DFT results

Formula & Space group & Case & Method & Remark & Result \\
\hline
antifluorite K$_2$O & - & uniaxial strain ε = -1.6% along [111] & GGA-PBEsol & without LO-TO splitting & highest-frequency Γ mode without LO–TO splitting 219 cm⁻¹ \\
AlPS2Te2 & C2 & +1.5% biaxial strain in the (001) plane & PBE+D3 & - & average volume per atom 30.7 Å^3/atom \\
BaLaBiH$_8$ & C2 & - & GGA-PBEsol & - & calculated density 5.452 g/cc; average nearest-neighbor distance 2.278 angstrom; cell parameter a 6.851 angstrom; b 10.70 angstrom; c 4.188 angstrom; β (conventional cell) 101.9 ° \\
defect chalcopyrite CdIn$_2$Te$_4$ & I$\bar{4}$ & - & GGA-PBEsol & doubtful & orientationally averaged electronic relative permittivity ε$_r$,∞ 10.42; n$_{avg}$ (long-wavelength limit, mean over directions) 3.228 \\
MgZn$_4$Se$_5$ & R3m & at the lattice parameters of CdZn$_4$Se$_5$ & LAK & - & conduction-band effective mass 0.16 m_e \\
Ga$_2$AlAs$_3$ & Cc & - & GGA-PBE & - & m$_h$* (harmonic average over directions) 0.108 m_e; relative energy E$_{rel}$ (reference: Imm2 ordering) -0.002 meV atom⁻¹ \\
MnCl2 & C2/m & - & r²SCAN & - & largest single-site spin moment (m$_{max}$) 4.466 μB \\
TaNb$_7$N$_8$ & Fmm2 & - & MACE-MPA-0 (machine-learned potential) & - & lowest Γ-point phonon frequency excluding acoustic modes (imaginary reported as negative) 155.5 cm⁻¹ \\
Hf$_2$WN$_3$ & Immm & under 12 GPa & vdW-DF-cx & - & calculated band-gap energy 0.00 eV \\
NaMgAs & P4/nmm & (001) biaxial strain, ε = +2.4% & revPBE+D3(BJ) & - & lowest Γ-point phonon frequency excluding acoustic modes (imaginary reported as negative) 93.47 cm⁻¹ \\
CdMnTi$_2$O$_6$ & R$\bar{3}$ & R$\bar{3}$ atomic arrangement with 0% mixed pairs & RPBE & not the ground state & average volume per atom 12.0 Å^3/atom \\
YSc$_3$P$_4$ & R$\bar{3}$m & - & GGA-PBEsol & - & average volume per atom 19.1 Å^3/atom \\
AgPO$_3$ & Fd$\bar{3}$m & - & GGA-PBE & - & calculated minimum direct band gap 0.447 eV \\
SiGe & Pmma & under 6 GPa & GGA-PBEsol & - & first-shell Si bond distance (max.) 2.356 angstrom; relative volume change -6.159 % \\
ZnHgTe2 & R3m & -2% biaxial strain in the (0001) plane & DFT-LDA & without LO-TO splitting & highest-frequency Γ mode without LO–TO splitting 184 cm⁻¹ \\
Ba$_2$SrTi$_3$O$_9$ & Pmm2 & - & GGA-PBE & - & cell parameter a 3.969 angstrom; b 11.91 angstrom; c 4.146 angstrom; calculated density 5.508 g/cc \\